Simulation summary

bare Si(100) in the p(2×2) buckled-dimer reconstruction, surface Si atom (bonded to H and 3 Si; 0.3 Å below the adsorbate-free surface's top heavy atom) beside reacted HI (split into I (on Si) and H (on Si)), adsorbed at a surface density of 0.85 × 10¹⁴ per cm² by PBEsol ΔSCF on r2SCAN+rVV10 geometries (remark: its lab check passed, but had no case like this; other products may be lower) -> core-level Si 2p3/2 binding energy (from the vacuum level of the adsorbate-free surface, calibrated to one measured line) 104.63 eV, core-level Si 2p3/2 binding-energy shift (relative to the substrate's own line) 0.29 eV
α-cristobalite SiO2(101) with 4.9 single silanols per nm², surface Si atom (bonded to 3 O, and to S of the adsorbate; 1.8 Å below the adsorbate-free surface's top heavy atom) beside the adsorbed product of the step OH* + EtSH → SEt* + H2O, coverage 0.61 per nm² by HSE06 ΔSCF on r2SCAN+rVV10 geometries (remark: its lab check passed, but had no case like this; the product may have lower forms) -> core-level Si 2p3/2 binding energy (from the vacuum level of the adsorbate-free surface, calibrated to one measured line) 108.41 eV, core-level Si 2p3/2 binding-energy shift (relative to the substrate's own line) -0.28 eV